## Ge6 Ru7 Sc4 (Im$\bar{3}$m, cubic)
r2SCAN results
mean on-site force constant Φ$_{ii}$ of Sc: 86 N/m
mean on-site force constant Φ$_{ii}$ of Ru: 181 N/m
mean on-site force constant Φ$_{ii}$ of Ge: 165 N/m

## Cs1 Nd1 O2 (P6$_{3}$/mmc, hexagonal)
r2SCAN results
Cs RMS displacement per axis at 298 K: 0.109 angstrom
Nd RMS displacement per axis at 298 K: 0.076 angstrom
O RMS displacement per axis at 298 K: 0.092 angstrom